Q: What does vdW-DF-C09 give for PbSnSSe [Amm2] (under uniaxial strain of -0.8% in the [100] direction)?
A: The theoretical minimum vertical band gap is 0.569 eV.